First-principles data

DFT-PBEsol gives hexagonal NaRb₂P (P6₃/mmc) (+1.5% biaxial strain in (0001), no Poisson relaxation) a softest optical mode frequency at q = 0 (negative if unstable) of 52.60 1/cm.